Computed values

At the DFT-r2SCAN level, La₄RuAu₃ (P4/mmm, No. 123) shows a total magnetic moment per atom of 0.00 μB/atom.

At the DFT-r2SCAN level, Sr₄RuO₆ (R-3c, No. 167) shows a largest sphere-integrated spin magnetisation of 1.17 μ_B, an average spin splitting within 1 eV below the valence band maximum of 0.000 eV, a splitting between spin-up and spin-down bands averaged over the bottom 1 eV of empty states of 0.002 eV and an energy change from the most favourable altermagnetic order to the most favourable competing order of 1.8 meV per magnetic atom.